* L12 Fe3Ni (Pm-3m), on the lattice of Fe3Pt: GGA-PBEsol (remark: doubtful: the cells may be in different spin or electronic states, so their differences needn't come from the stated change) total magnetic moment per atom 1.92 μB/atom
* FeNi3Si2 (P-3m1), at 12 GPa: GGA-PBE total magnetic moment per atom 0.13 μB/atom
* ReWS2Se2 (P-6m2): vdW-DF total magnetic moment per atom 0.00 μB/atom
* CsCl-type CoSi (Pm-3m): GGA-PBE total magnetic moment per atom 0.35 μB/atom
* TaMoIn6 (P4/mmm), +1.5% biaxial (100) strain at constant perpendicular cell length: GGA-PBE total magnetic moment per atom 0.13 μB/atom
* MoCr2Sn6 (C222): r2SCAN meta-GGA (remark: not the ground state; doubtful) total magnetic moment per atom 0.70 μB/atom
* SnFeGe (Ima2), ferromagnetic: DFT-LDA total magnetic moment per atom 0.44 μB/atom
* NiAs-type CrTe: DFT-LDA total magnetic moment per atom 1.78 μB/atom; vs measured: saturation moment per atom = 1.2 μB